Calculated properties

Task: estimate the ωB97M-V/SMD//B3LYP-D4 result for Ge–O bond cleavage in Ge(OH)3-OH by H2O in the aqueous phase (3 further explicit waters, in pure water, associative path) (remark: this method missed its lab check).
Answer: electronic energy of the reactant complex relative to the separated reactants -41.6 kJ/mol, electronic energy of the first transition state relative to the separated reactants (Ge-O forms) -22.4 kJ/mol, electronic energy of the first intermediate relative to the separated reactants (adduct) -27.2 kJ/mol, electronic energy of the second transition state relative to the separated reactants (2 H transfers) 5.5 kJ/mol, electronic energy of the second intermediate relative to the separated reactants (adduct) -0.5 kJ/mol and electronic energy of the third transition state relative to the separated reactants (2 H transfers) 5.4 kJ/mol

Q: What does ωB97M-V/SMD//B3LYP-D4 give for the GeF3-NH2 + HF2⁻ reaction in water (Ge–N cleavage, cluster model of an oxidized Ge nitride surface) (3 further explicit waters, etchant at 1 mol/L, associative path) (remark: this method missed its lab check)?
A: The electronic energy of the reactant complex relative to the separated reactants is -29.7 kJ/mol, the electronic energy of the first intermediate relative to the separated reactants (adduct) is -81.1 kJ/mol, the electronic energy of the second transition state relative to the separated reactants (2 H transfers) is -71.0 kJ/mol, the electronic energy of the second intermediate relative to the separated reactants (adduct) is -89.3 kJ/mol, the electronic energy of the third transition state relative to the separated reactants (3 H transfers) is -77.0 kJ/mol and the electronic energy of the third intermediate relative to the separated reactants (adduct) is -119.5 kJ/mol.

Q: What does ωB97M-V/SMD//B3LYP-D4 give for the aqueous cleavage of the Si-O bond of SiH(CH3)2-OSiH3 (a cluster model of a silylated oxide or low-k film) by HF with H3O⁺ (3 further explicit waters, etchant at 1 mol/L, its parts already together, direct path with no adduct) (remark: this method missed its lab check)?
A: The electronic energy of the reactant complex relative to the separated reactants is -30.8 kJ/mol, the electronic energy of the transition state relative to the separated reactants (Si-F forms, Si-O breaks and 2 H transfers) is 14.8 kJ/mol and the electronic energy of the product complex relative to the separated reactants is -47.1 kJ/mol.

Q: What does ωB97M-V/SMD//B3LYP-D4 give for the aqueous Ti(OH)F2-OTi(OH)3 + HF reaction (Ti–O cleavage, TiO2 cluster model) (3 further explicit waters, etchant at 1 mol/L, a path on which the metal first binds the new group) (remark: this method missed its lab check; includes the metal's uptake of water; the metal may hold too few waters; forms with a further bridge, which can be much lower, were left out)?
A: The electronic energy of the reactant complex relative to the separated reactants is -88.0 kJ/mol, the electronic energy of the first transition state relative to the separated reactants (Ti-F forms and H transfer) is -79.6 kJ/mol, the electronic energy of the intermediate relative to the separated reactants (with the bond whole and a new group other than water on the metal) is -137.0 kJ/mol and the electronic energy of the product complex relative to the separated reactants is -99.8 kJ/mol.

Q: What does ωB97M-V/SMD//B3LYP-D4 give for the aqueous GaF2(H2O)-NHGa(OH)2(H2O) + HF reaction (Ga–N cleavage, GaN cluster model) (3 further explicit waters, etchant at 1 mol/L, a path on which the metal first binds the new group) (remark: this method missed its lab check; includes the metal's uptake of water; the metal may hold too few waters; forms with a further bridge, which can be much lower, were left out)?
A: The electronic energy of the reactant complex relative to the separated reactants is -90.6 kJ/mol, the electronic energy of the first transition state relative to the separated reactants (Ga-F forms and H transfer) is -59.8 kJ/mol, the electronic energy of the intermediate relative to the separated reactants (with the bond whole and a new group other than water on the metal) is -102.4 kJ/mol, the electronic energy of the second transition state relative to the separated reactants (Ga-N breaks and H transfer) is -42.7 kJ/mol and the electronic energy of the product complex relative to the separated reactants is -128.6 kJ/mol.

Q: What does ωB97M-V/SMD//B3LYP-D4 give for the aqueous oxidation of the Si-Si bond of SiH(OH)2-SiH3 (a cluster model of silicon) by H2O2 with HCl (3 further explicit waters, etchant at 1 mol/L, its parts already together, multistep oxidation) (remark: this method missed its lab check)?
A: The electronic energy of the reactant complex relative to the separated reactants is -48.1 kJ/mol, the electronic energy of the first transition state relative to the separated reactants (Si-O forms and 2 H transfers) is 4.4 kJ/mol, the electronic energy of the intermediate relative to the separated reactants (adduct) is -16.5 kJ/mol, the electronic energy of the second transition state relative to the separated reactants (Si-O forms, Si-Si breaks, O-O breaks and H transfer) is 37.9 kJ/mol and the electronic energy of the product complex relative to the separated reactants is -608.9 kJ/mol.

Q: What does ωB97M-V/SMD//B3LYP-D4 give for the oxidation of the Ge–Si bond in GeH3-SiH3 (a cluster model of SiGe) by aqueous H2O2 in the presence of F⁻ (3 further explicit waters, etchant at 1 mol/L, its parts already together, multistep oxidation) (remark: this method missed its lab check)?
A: The electronic energy of the reactant complex relative to the separated reactants is -19.1 kJ/mol, the electronic energy of the first transition state relative to the separated reactants (Si-F forms) is 0.1 kJ/mol, the electronic energy of the first intermediate relative to the separated reactants (with the bond whole) is -6.6 kJ/mol, the electronic energy of the second intermediate relative to the separated reactants (with the bond broken and nothing in its place) is 6.5 kJ/mol, the electronic energy of the third intermediate relative to the separated reactants (with the bond broken and nothing in its place) is 4.9 kJ/mol and the electronic energy of the fourth transition state relative to the separated reactants (Ge-O forms and O-O breaks) is 59.2 kJ/mol.

Task: estimate the ωB97M-V/SMD//B3LYP-D4 result for the cleavage by HF with H3PO4 of the Si–N bond of Si(OSiH3)2(NH2)–NHSiH3, a silicon oxynitride cluster, in aqueous medium (3 further explicit waters, etchant at 1 mol/L, its parts already together, associative path) (remark: this method missed its lab check).
Answer: electronic energy of the reactant complex relative to the separated reactants -65.4 kJ/mol, electronic energy of the first transition state relative to the separated reactants (Si-O forms) -64.6 kJ/mol, electronic energy of the first intermediate relative to the separated reactants (adduct) -102.9 kJ/mol, electronic energy of the second transition state relative to the separated reactants (2 H transfers) -70.4 kJ/mol, electronic energy of the second intermediate relative to the separated reactants (adduct) -105.3 kJ/mol and electronic energy of the third transition state relative to the separated reactants (Si-F forms and H transfer) -79.4 kJ/mol